First-principles data

## francium cobalt fluoride (Fr3Co2F7) (space group I4/mmm)
r²SCAN+U results
NN Co–F separation: 1.99 angstrom
NN Fr–F separation: 3.04 angstrom